PBE0-D3(BJ)//ωB97X-D3(BJ) gives gaseous POBr2 (name: dibromooxophosphorus) (remark: not checked against measurements) an IP_vert of 9.74 eV, an adiabatic ionisation potential (AIP) of 8.71 eV, a vertical EA of 2.76 eV, an adiabatic electron affinity of 3.63 eV and a VDE (anion) of 4.20 eV.
r²SCAN on HSE06 geometries gives the C_O–Ge_Si center in α-quartz SiO₂ (space group P3₂21) (charge 0, spin 1, about C1 symmetry, nucleus: Ge with 3 O at 1.73 to 1.74 Å and 1 C at 1.85 Å, part of the defect, 1.85 Å from the atom with the most spin) a nuclear quadrupole coupling constant CQ of ⁷³Ge of 38.9 MHz and a ∫(ρ↑ − ρ↓) dV over the atom's Voronoi cell of 0.028 electrons.
r²SCAN-D4//ωB97X-D3(BJ) predicts that the gas-phase dissociative electron attachment e⁻ + ZrMe4 → ZrMe3⁻ + CH3 (remark: not checked against measurements) has a 0 K thermochemical limit for the reaction of 2.64 eV.
r²SCAN ΔSCF on r²SCAN+rVV10 geometries gives an O atom (in ClMoO2; bonded to Mo) of the adsorbed product of the step N-H* + MoO2Cl2 → N-MoO2Cl* + HCl on aminated monoclinic HfO2(001), with 3.8 bridging NH2 and 3.8 bridging OH per nm² (coverage 0.95 per nm²) (remark: not checked against measurements; the surface is metastable, as it has a lower form; the product may have lower forms) a ΔEB(O 1s) relative to Mo-bonded O in MoO₂Cl₂ gas of -3.23 eV, an initial-state O 1s chemical shift referenced to Mo-bonded O in the free MoO₂Cl₂ molecule of -1.62 eV and an O 1s core-level shift minus its initial-state part, relative to O bonded to Mo in gas-phase MoO₂Cl₂ of -1.61 eV.
transition-state theory on optB88-vdW//r²SCAN+rVV10 predicts that H2 adsorbed on a full inhibitor layer of methoxytrimethylsilane (bound by SiMe3(OMe) → SiC4H11O* + ½ H2; 2.6 per nm²) on bare Mo(110) slab (1.54 nm² cell, gas at 10 Pa) (remark: r2SCAN+rVV10 missed its lab check on layers' densities and losses; the adsorbed molecule has a nearly broken bond) has a base-10 logarithm of the equilibrium fractional coverage of the intact adsorbate at 250 °C, without reactions of -6.4.
transition-state theory on r²SCAN+rVV10 gives the reaction [C4H9S]* + HfCl4 → Cl* + [C4H9S]HfCl3 at a full inhibitor layer of butanethiol (bound by BuSH → C4H9S* + ½ H2; 5.6 per nm²) on bare (100) face of TiN (1.78 nm² cell, gas at 10 Pa) (remark: not checked against measurements; from a constrained structure, not a true saddle; in the adsorbed product the ligand only bridges to the surface; other bonds change too; the reference layer relaxed to a lower form; the top may be a constrained point on the way into the layer; with estimated vibrations) a log10 of the site-normalized net reaction rate in s⁻¹ at 150 °C, with competing channels neglected of -29.0, a log10 of the site-normalized net reaction rate in s⁻¹ at 250 °C, with competing channels neglected of -23.6 and a log10 of the site-normalized net reaction rate in s⁻¹ at 350 °C, with competing channels neglected of -19.9.
r²SCAN on r²SCAN+rVV10 geometries predicts that an In atom (bonded to 2 C and N, and to O of the surface) of intact adsorbed (3-dimethylaminopropyl)dimethylindium on clean amorphous InGaZnO₄ (coverage 0.86 per nm²) (remark: one small patch, and a learned potential made the glass; partly dissociated, with a bond stretched by over 18%; at best metastable, as a reacted form is lower) has a ground-state q_Bader(In) of 1.40 e, a Bader atomic charge q(In) in the core-hole final state, hole charge counted of 1.77 e and an increase in the adsorbate's Bader electron population with the core hole (an overestimate of the charge transfer) of 0.17.
PW6B95-D3(BJ)//ωB97X-D3(BJ) predicts that the gas-phase silylation Rh(cod)Cp + SiH4 → Rh(SiH3)(cod) + CpH (cod: 1,5-cyclooctadiene) (remark: not checked against measurements) has an enthalpy change from reactants to products at 298 K of 169.1 kJ/mol.
ωB97M(2)//PBE0-D3(BJ) gives the gas-phase reaction GeH3(NHtBu) → GeH2 + tBuNH2 (remark: not checked against measurements) a reaction enthalpy change, ΔH_rxn (298 K) of 151.1 kJ/mol.
HSE06 hybrid DFT predicts that Re on Mg's site in MgO (space group Fm-3m) (with the pure elements as reservoirs) (remark: a hybrid suits this metal reservoir poorly; not checked against measurements) has a formation energy for EF in the middle of the band gap of 5.59 eV, an equilibrium charge state for a mid-gap Fermi level of 2 e, an E_f(q = +4, EF = E_VBM) of -2.38 eV, an E_f(q = +3, EF = E_VBM) of -2.05 eV, an E_f(q = +2, EF = E_VBM) of -0.95 eV and an E_f(q = +1, EF = E_VBM) of 2.66 eV.
PBE0-D3(BJ)//ωB97X-D3(BJ) predicts that the gas-phase dissociation Sn(O)Me → SnO + CH3 (remark: not checked against measurements) has a bond dissociation energy (BDE) at 0 K of 0.73 eV.
DD-RSH-CAM gives a Sr_Si center in β-Si₃N₄ (space group P6₃/m) (remark: a charge may not be stable) an emission linewidth at 300 K for electron capture by the -1 charge state of 0.76 eV.